First-principles data

* Al3As4B in Cm: GAM shear modulus (VRH average) 50.65 GPa, Hill-averaged Young's modulus 122.4 GPa, Poisson's ratio (Hill) 0.208, empirical Vickers hardness estimate 7.648 GPa, longitudinal sound velocity v_l (polycrystalline) 5.987 km s⁻¹, polycrystalline transverse sound velocity 3.635 km s⁻¹
* CoNi4PdPt2Si4 in I4mm: PET-OMat-S (machine-learned potential) shear modulus (VRH average) 68.04 GPa, Hill-averaged Young's modulus 183.3 GPa, highest zone-center phonon frequency of the computed cell 450.7 1/cm, ΔE_mix vs. P4mm PtPdNi2Si2 and P4mm PtCoNi2Si2 2.896 meV per atom, Poisson's ratio (Hill) 0.347, longitudinal sound velocity v_l (polycrystalline) 5.394 km s⁻¹
* Ag2Sr2Zn in C2/m: MACE-MPA-0 (machine-learned potential) shear modulus (VRH average) 13.66 GPa, Hill-averaged Young's modulus 35.33 GPa, Poisson's ratio (Hill) 0.294, longitudinal sound velocity v_l (polycrystalline) 2.934 km s⁻¹, polycrystalline transverse sound velocity 1.586 km s⁻¹, Θ_D (elastic) 173.7 K
* zinc indium selenide (ZnIn2Se4) in P3m1: PET-OMat-S+D3(BJ) (machine-learned potential) shear modulus (VRH average) 14.96 GPa, Hill-averaged Young's modulus 40.10 GPa, second-order elastic constant C11 76.72 GPa, second-order elastic constant C12 34.35 GPa, second-order elastic constant C13 24.10 GPa, second-order elastic constant C33 62.32 GPa